Computed values

Task: estimate the r²SCAN result for NiCuP in P-62m.
Answer: net spin moment 0.00 Bohr magnetons per atom

Q: What does r²SCAN give for AgFeS$_2$ in Pna2$_1$, No. 33?
A: The net spin moment is 0.00 Bohr magnetons per atom.

Task: estimate the r²SCAN result for Gd$_2$UHfO$_8$ in R$\bar{3}$m, No. 166 (remark: the magnetic order is undecided).
Answer: net spin moment 0.00 Bohr magnetons per atom

Task: estimate the r²SCAN result for HfFe4Al8 in I4/mmm.
Answer: net spin moment 0.48 Bohr magnetons per atom

Q: What does r²SCAN give for FeScGaIrO$_6$ in P31m, No. 157?
A: The net spin moment is 0.00 Bohr magnetons per atom.

Task: estimate the r²SCAN result for Fe$_3$IrCd in Pmma, No. 51 (remark: the magnetic order is undecided).
Answer: net spin moment 1.83 Bohr magnetons per atom

Q: What does r²SCAN give for MnAu$_2$Sn$_3$ in P3m1, No. 156?
A: The net spin moment is 0.00 Bohr magnetons per atom.

Q: What does r²SCAN give for La$_3$Y$_2$Si$_5$ in C2/m, No. 12 (remark: the magnetic order is undecided)?
A: The net spin moment is 0.06 Bohr magnetons per atom.

Q: What does r²SCAN give for Cs$_2$AuBi in P4$_2$/m, No. 84?
A: The net spin moment is 0.00 Bohr magnetons per atom.

Task: estimate the r²SCAN result for Mo3Al4B2 in P21/m.
Answer: net spin moment 0.00 Bohr magnetons per atom

Task: estimate the r2SCAN+U result for LiCo$_2$F$_6$ in C2, No. 5 (remark: the magnetic order is undecided).
Answer: net spin moment 0.00 Bohr magnetons per atom

Task: estimate the r2SCAN+U result for Ni$_2$TiSiO$_6$ in C2/c, No. 15.
Answer: net spin moment 0.00 Bohr magnetons per atom

Task: estimate the r2SCAN+rVV10 result for Rh5V3O16 in Cmmm (remark: the magnetic order is undecided).
Answer: net spin moment 0.03 Bohr magnetons per atom

Task: estimate the r²SCAN result for Al3O5H in C2/c.
Answer: net spin moment 0.00 Bohr magnetons per atom

Q: What does r²SCAN give for VFe in Pm-3m?
A: The net spin moment is 0.41 Bohr magnetons per atom.
Experimentally, it has a saturation moment per atom of 0.49 μB (CuZn type, 0 K, ordered state).

Task: estimate the r²SCAN result for IrCuSi2 in P21/m.
Answer: net spin moment 0.00 Bohr magnetons per atom